First-principles data

Q: What does r²SCAN give for a neutral missing gallium atom (v_Ga) (site 1 of 3) in Ga4Zn3PtSr2 (P-4m2, No. 115) (supercell of 30 atoms)?
A: The density of states within about 0.4 eV of the Fermi energy is 0.414 states/eV per atom.

Q: What does r²SCAN give for RhTiSi (100) (Pnma, No. 62) (9.3 Å thick film)?
A: The density of states within about 0.2 eV of the Fermi energy is 0.623 states/eV per atom.

Task: estimate the r²SCAN result for PtFeCaSr3O8 (Amm2, No. 38).
Answer: net spin moment 0.3 μB per atom

Task: estimate the GGA-PBEsol result for the (010) surface of TiIn2 (Cmmm) (13.1 Å film).
Answer: surface energy per unit area 1.1 J/m^2